First-principles data

At the DFT-HSE06 level, Os on Zn's site in wurtzite ZnO in P63mc (charge +1, spin 3/2, about Cs symmetry, nucleus: Zn with 4 O at 1.95 to 1.97 Å, 3.53 Å from the atom with the most spin, mean of 2 alike) (remark: the ground state is unsure) shows a quadrupole coupling eQVzz/h of ⁶⁷Zn of -3.45 MHz, a field-gradient asymmetry η of 0.84, a net spin on the atom (in its Voronoi cell) of 0.007 electrons, a net s spin on the atom (in its PAW sphere) of 0.002 electrons, a net p spin on the atom (in its PAW sphere) of 0.002 electrons and a net d spin on the atom (in its PAW sphere) of 0.002 electrons.